First-principles data

compound & symmetry & case & method & remark & result & expt. \\
\hline
Sc$_2$InAlN$_4$ & No. 166 & +2.4% (0001) biaxial strain, out-of-plane dimension fixed & PBEsol & - & average nearest-neighbor distance 2.226 Å; minimum first-shell coordination distance d$_{min}$ of N 2.176 Å; longest N bond length in the first coordination shell 2.320 Å & - \\
CaSnO$_2$ & No. 99 & - & rev-vdW-DF2 & - & lowest optical phonon frequency at Γ (imaginary shown as negative) 160.0 cm^-1 & - \\
V2NbN3 & P-6m2 & on the lattice of Ta2NbN3 & PBEsol & doubtful & average DOS within approximately ±0.2 eV of the Fermi level 0.163 states/eV per atom & - \\
Mg$_{14}$AgSb & No. 187 & ε_[0001] = -2%, uniaxial & r2SCAN & doubtful & strain energy 2.437 meV/atom & - \\
NaCuI$_2$ & No. 123 & - & LDA & - & G$_{VRH}$ 17.12 GPa; Hill-averaged Young's modulus 44.80 GPa; elastic stiffness coefficient c$_{11}$ 62.14 GPa; elastic stiffness coefficient c$_{12}$ 32.34 GPa; elastic stiffness coefficient c$_{13}$ 22.70 GPa; elastic stiffness coefficient c$_{33}$ 71.08 GPa & - \\
FeCSe$_3$ & No. 167 & - & revTPSS & - & net magnetic moment μ 0.3 Bohr magnetons per atom & - \\
2H-WSe$_2$ & No. 194 & +4.5% (0001) biaxial strain, out-of-plane dimension fixed & PBE+D3(BJ) & - & calculated electronic band gap 0.6 eV & WSe2 (P63/mmc): band gap 1.2 eV (n-type) \\
TiGe$_3$O$_8$ & No. 12 & (010) biaxial strain, ε = +1% & PBEsol & - & orientationally averaged effective hole mass (harmonic average) 1.490 m_e; strain energy 1.882 meV/atom; ⟨σ$_∥$⟩ (tension positive) 3.475 GPa & - \\